Computed values

Within r²SCAN, Pt14RhV (space group #123) is found to have a number of electrons in occupied 3d states per V atom of 3.7, a barycentre of the filled part of the V 3d band referenced to the Fermi energy of -2.37 eV, a number of electrons in occupied 4d states per Rh atom of 8.2, a barycentre of the filled part of the Rh 4d band referenced to the Fermi energy of -2.77 eV, a number of electrons in occupied 5d states per Pt atom of 8.9 and a barycentre of the filled part of the Pt 5d band referenced to the Fermi energy of -3.54 eV.
Within r2SCAN+rVV10, AuCsPuSe3 (space group #63) is found to have a number of electrons in occupied 5p states per Cs atom of 6.0, a mean energy of the filled cesium 5p states measured from the valence band edge of -8.41 eV, a number of electrons in occupied 5d states per Au atom of 9.5, a mean energy of the filled gold 5d states measured from the valence band edge of -3.83 eV, a number of electrons in occupied 6d states per Pu atom of 2.4 and a number of electrons in occupied 5f states per Pu atom of 5.2.
LiNa3Pa2Se6 (space group #12) was studied in r2SCAN+rVV10, where its number of electrons in occupied 6d states per Pa atom equals 2.4, its number of electrons in occupied 5f states per Pa atom equals 1.8, its mean energy of the filled protactinium 5f states measured from the valence band edge equals -1.03 eV, its number of electrons in occupied 4p states per Se atom equals 4.7 and its mean energy of the filled selenium 4p states measured from the valence band edge equals -3.02 eV.
Al10CaCr2 (space group #129) was studied in r²SCAN, where its number of electrons in occupied 3d states per Cr atom equals 5.4, its barycentre of the filled part of the Cr 3d band referenced to the Fermi energy equals -1.85 eV, its number of electrons in occupied 3p states per Al atom equals 2.2 and its barycentre of the filled part of the Al 3p band referenced to the Fermi energy equals -3.79 eV.
C2FNa2O6Yb (space group #15) was studied in r²SCAN, where its number of electrons in occupied 2p states per O atom equals 4.8, its mean energy of the filled oxygen 2p states measured from the valence band edge equals -3.12 eV, its number of electrons in occupied 2p states per F atom equals 5.6 and its mean energy of the filled fluorine 2p states measured from the valence band edge equals -3.73 eV.
Within r²SCAN, AlH2KMg3O12Si3 (space group #1) is found to have a number of electrons in occupied 3p states per Si atom of 0.9, a mean energy of the filled silicon 3p states measured from the valence band edge of -4.66 eV, a number of electrons in occupied 2p states per O atom of 5.3 and a mean energy of the filled oxygen 2p states measured from the valence band edge of -2.54 eV.
MnFe3Nb8O24 (space group P1) was studied in r2SCAN+U, where its number of electrons in occupied 3d states per Mn atom equals 5.1, its mean energy of the filled manganese 3d states measured from the valence band edge equals -2.80 eV, its number of electrons in occupied 3d states per Fe atom equals 6.1, its mean energy of the filled iron 3d states measured from the valence band edge equals -3.45 eV, its number of electrons in occupied 4d states per Nb atom equals 2.5 and its mean energy of the filled niobium 4d states measured from the valence band edge equals -5.44 eV.
Within r2SCAN+U, Na2GaCrF8 (space group Cmmm) is found to have a number of electrons in occupied 4s states per Ga atom of 0.4, a mean energy of the filled gallium 4s states measured from the valence band edge of -6.87 eV, a number of electrons in occupied 4p states per Ga atom of 0.5, a mean energy of the filled gallium 4p states measured from the valence band edge of -5.00 eV, a number of electrons in occupied 3d states per Cr atom of 3.8 and a mean energy of the filled chromium 3d states measured from the valence band edge of -2.10 eV.